According to scalar-relativistic LDA, an isolated pair of neutral Ar and Ga atoms (lowest electronic state found, relative to the separate atoms) (remark: not checked against measurements) has an interaction energy at a separation of 0.2 Å of 10419.0 eV, an interaction energy at a separation of 0.25 Å of 6405.6 eV, an interaction energy at a separation of 0.3 Å of 4125.5 eV, an interaction energy at a separation of 0.35 Å of 2792.7 eV, an interaction energy at a separation of 0.4 Å of 1980.1 eV and an interaction energy at a separation of 0.45 Å of 1455.0 eV.

At the rev-vdW-DF2 level, the reaction CH3CH2CHC* → CH3CHCHC* + H* on Ru(0001) (remark: not checked against measurements) shows a ΔEr (each adsorbed species calculated separately) of -0.20 eV.

At the r2SCAN+rVV10 level, a Co atom (in C6H5CoO; bonded to 6 C, and to 2 Mo of the surface) of the adsorbed product of the step CoCp(CO)2 → Co(C5H5)(CO)* + CO* on clean Mo(110) (coverage 0.89 per nm²) (remark: the product may have lower forms) shows a shortest Co–C bond of 1.90 Å, a longest Co–C bond length of 2.09 Å, a shortest Co–Mo bond length to the surface of 2.43 Å, a maximum bond length r_max(Co–Mo_surf) of 2.62 Å and a vertical position with respect to the top non-H surface atom prior to adsorption of 1.9 Å.

According to PBE0-D3(BJ)//ωB97X-D3(BJ), the gas-phase ion-pair formation e⁻ + TiCl3(OSiH3) → TiCl2(OSiH3)⁺ + Cl⁻ + e⁻ (remark: not checked against measurements) has a 0 K thermochemical limit for the reaction of 8.70 eV.

According to DFT-r2SCAN, a Ga atom (bonded to 4 O; 3.57 Å from the defect) at an O vacancy holding two H (charge +2; as one H on metal and a hydroxyl; the missing O was bonded to 1 In and 2 Ga; nearest metals Ga at 1.6 Å, Ga at 2.0 Å, In at 2.6 Å, Ga at 3.2 Å and Ga at 3.3 Å) in amorphous In-Ga-Zn-O (In:Ga:Zn = 1:4:1) (remark: such values missed their lab check; a learned potential made the glass) has a ⁷¹Ga quadrupolar coupling constant C_Q of 14.1 MHz and an asymmetry parameter of the nuclear quadrupole interaction of 0.72.

At the optB88-vdW//rev-vdW-DF2 level, cleavage of bromine from surface-bound SiBr2I2, with SiBrI2 and Br both staying adsorbed, on C54-TiSi2(111) terminated by silicon (remark: not checked against measurements) shows a ΔEr (each adsorbed species calculated separately) of -1.04 eV.

According to RPBE//rev-vdW-DF2, *WOCl4 + *Al → *WOCl3 + *AlCl on W(110) (remark: the barrier may be too low, as DFT didn't follow the whole path) has an Ea relative to separately adsorbed reactants of 0.41 eV.

At the PBEsol (partly with r2SCAN force constants) + T-matrix and Boltzmann transport level, substitutional aluminum on the indium site (Al_In) in c-indium oxide (S6-symmetric In site, neutral, 1e20 defects/cm³, 300 K, relaxation-time approximation) (remark: the same calculation in r2SCAN missed its lab check) shows a phonon frequency at 50% cumulative lattice thermal conductivity of 1.5 THz and a mean free path below which phonons carry 50% of the heat of 120 nm.

At the DFT-HSE06 level, C on O's site next to a vacancy of O in HfO2 (Pca21) (in its lowest form at each charge) (remark: its two charges lie on unlike sites or axes; not checked against measurements) shows a trap level Et − Ev (4-/2-) of 5.60 eV.

According to DFT-r2SCAN, a Zn atom (bonded to 4 O; 2.31 Å from the defect) at interstitial H (charge -1; as a hydroxyl; nearest metals Zn at 2.3 Å, Zn at 2.4 Å, In at 2.7 Å, Zn at 2.7 Å and Zn at 2.8 Å) in amorphous indium zinc oxide with an atomic In:Zn ratio of 1:3 (remark: not checked against measurements; a learned potential made the glass; it may ionize in a larger cell; metals trap two of the electrons, and in HSE06 such forms are almost never as stable as charge +1; without the cell's charged background, about 0.2 eV higher per unit of positive charge; with the core hole its sign may differ) has a ΔEB(Zn 1s, initial state) with respect to the pristine-film Zn average of -0.11 eV and a Zn 1s binding energy shift in the initial-state approximation, relative to the same atom without the defect of 0.01 eV.

At the ωB97M-V//ωB97X-D3(BJ) level, the gas-phase dissociative ionization e⁻ + Hf(OtBu)4 → Hf(OtBu)3 + OtBu⁺ (rearranged) + 2 e⁻ (remark: not checked against measurements) shows a 0 K thermochemical limit for the reaction of 11.12 eV.

At the HSE06 ΔSCF on r2SCAN geometries level, an In atom (with a share of the trapped electrons; neighbours O at 2.04, 2.12 and 2.17 Å; nearest metal In at 2.77 Å; 2.07 Å from the defect) at an O vacancy (charge 0; the missing O was bonded to 2 In and 1 Zn; nearest metals In at 2.1 Å, In at 2.2 Å, Zn at 2.5 Å, Zn at 2.8 Å and Zn at 3.6 Å) in a-InGaZnO4 at a low density of 4.75 g/cm³ (remark: not checked against measurements; a learned potential made the glass) shows a XPS chemical shift ΔEb of the In 3d level relative to its mean in the defect-free film of 0.15 eV.